DFT results

Calculations on a (0001)-oriented surface of trigonal In2Se in P-3m1 (11.1-Å-thick slab) with DFT-r2SCAN yield a density of states within about 0.2 eV of the Fermi level of 0.419 states/eV per atom.